DFT results

transition-state theory on optB88-vdW//r²SCAN+rVV10 (no better than guessing on published processes) predicts that the initial uptake of (benzene)(1,3-cyclohexadiene)ruthenium after the inhibitor butanethiol (100 Pa; a full layer wherever it stays) on bare TiN(100) versus amorphous SiO2 with 4.1 OH per nm² (precursor at 10 Pa) (remark: r2SCAN+rVV10 missed its lab check on sticking probabilities; first steps on ideal surfaces, not a film's selectivity; one patch of a glass that a learned potential made; the limits are for a further step that takes 1 s or no time; the slab has a lower form; this approach missed its lab check on selectivity; uptake on SiO2 may be too low; uptake on TiN(100) may be too low) has a lower limit of log10 of the uptake rate on TiN(100) over that on SiO2 (150 °C) of -66.5, a lower limit of log10 of the uptake rate on TiN(100) over that on SiO2 (250 °C) of -54.1, a lower limit of log10 of the uptake rate on TiN(100) over that on SiO2 (350 °C) of -45.4, a upper limit of log10 of the uptake rate on TiN(100) over that on SiO2 (150 °C) of -65.4, a upper limit of log10 of the uptake rate on TiN(100) over that on SiO2 (250 °C) of -50.2 and a upper limit of log10 of the uptake rate on TiN(100) over that on SiO2 (350 °C) of -39.9.